r2SCAN+rVV10 run on GeS2 (amorphous), one CO2 molecule, diffusion bottleneck in a single cell, its center 1.87 Å from the closest atom of the guest-free glass, closest contact d(O–S) = 2.87 Å (remark: a learned potential made the glass) finished: hop length = 3.5 angstrom, max. net displacement of a matrix atom in the diffusion jump = 1.5 angstrom, ΔE‡ for that one hop from the shallower to the deeper site (coarser settings) = 0.09 eV, ΔE‡ for that one hop from the deeper to the shallower site (coarser settings) = 0.42 eV